Calculated properties

[HSE] alpha-quartz SiO2 in P3221, Sn on Si's site next to a vacancy of O, net spin 0 μB at charge +2 and 1 μB at charge +1 (remark: it has rearranged away from the named sites; one charge is never the lowest (negative U); an unsure charge correction; one vibration describes it poorly; such values missed their lab check): SHR in charge state +2, from the geometry of charge state +1 = 84, 1D effective phonon energy ħΩ, charge +2, +2/+1 CCD = 20 meV, SHR in charge state +1, from the geometry of charge state +2 = 120, 1D effective phonon energy ħΩ, charge +1, +2/+1 CCD = 22 meV
[HSE] monoclinic HfO2, defect pair of Hf-site In and a vacant O site, O site with Hf coordination number 3 and average bond distance 2.08 Å, supercell moment 1 μB for charge 0, 0 μB for charge -1 (remark: one charge is never the lowest (negative U); one vibration describes it poorly; such values missed their lab check): SHR in charge state 0, from the geometry of charge state -1 = 71, 1D effective phonon energy ħΩ, charge 0, 0/-1 CCD = 17 meV, SHR in charge state -1, from the geometry of charge state 0 = 74, 1D effective phonon energy ħΩ, charge -1, 0/-1 CCD = 18 meV, PL band width W(0 K) for electron capture by the 0 state = 0.44 eV